Computed values

* K5Ba3Nb4Mo4O24 in C2: DFT-r2SCAN heat of formation -2.67 eV atom⁻¹
* Er4MgCo in No. 216: DFT-r2SCAN volume per atom 24.9 Å³ per atom
* Sc2RhIr11Sn2B2 in No. 8, (11-2) surface plane: DFT-r2SCAN surface energy γ 2.34 J/m²
* GeIrO3 in No. 148: DFT-r2SCAN heat of formation -0.88 eV atom⁻¹
* BiAl2O5 in Pnma: r²SCAN+rVV10 ρ 6.73 g/cm^3, E_compound − E_competing phases 66 meV per atom, cohesive energy (E_coh) 5.52 eV atom⁻¹, N(EF) 0.10 per eV per atom
* Sr3LaWN5 in P21: DFT-r2SCAN volume per atom 20.4 Å³ per atom
* Co2Be in No. 62: DFT-r2SCAN heat of formation -0.04 eV atom⁻¹
* Cu2AuAsS4 in No. 121: r²SCAN+rVV10 volume per atom 19.0 Å³ per atom
* Fe3Co2Be in No. 123: DFT-r2SCAN ρ 7.48 g/cm^3, E_compound − E_competing phases 83 meV per atom, cohesive energy (E_coh) 4.67 eV atom⁻¹, N(EF) 0.45 per eV per atom
* Sr2Mg10Cd2Sn7 in I4mm, temperature: melting, phases: both: ab initio molecular dynamics (r²SCAN, at a learned potential's melting point) volume of the solid at the calculated melting point from ab initio molecular dynamics 28.35 Å³ per atom
* Li2MnSn3O8 in No. 166, (10-11) surface plane: r²SCAN+U surface energy γ 0.68 J/m²
* Mg3FeInN4 in No. 7: DFT-r2SCAN site magnetic moment (max.) 3.32 μ_B, magnetization 0.00 T, energy gain of the FM state over the most stable alternative spin configuration -550 meV per magnetic atom
* SiAs4Te7 in No. 164: DFT-HSE06 calculated band gap Eg 0.33 eV
* ScSn3Bi5 in No. 187: r²SCAN+rVV10 volume per atom 30.9 Å³ per atom
* KLaTaMoO6 in No. 1: DFT-HSE06 calculated Eg (direct) 2.05 eV
* Rb3SeS2 in P321: r²SCAN+rVV10 net magnetic moment μ 0.00 μB per atom